We ran DFT (LDA) on Cr1 Hf4 N4 Ti1 Zr2 (Imm2) (remark: doubtful: it includes the strain energy of another functional's geometry) and found that its formation energy referenced to the Amm2 phases of Hf2ZrTiN2 and Hf2ZrCrN2 is 13.33 meV/atom.